First-principles data

crystal, space group, method, remark, electronic density of states near the Fermi level (within about 0.4 eV) [states/eV per atom]
Fe, Fm-3m, PBE, doubtful, 1.631